HSEsol run on Nb2CSe2 (space group P-3m1, No. 164), 2D sheet, thickness of 2 layers finished: density of states within about 0.2 eV of the Fermi level = 0.170 states/eV per atom
DFT (r2SCAN) run on TiSn7O16 (space group C2) finished: volume = 11.7 Å³/atom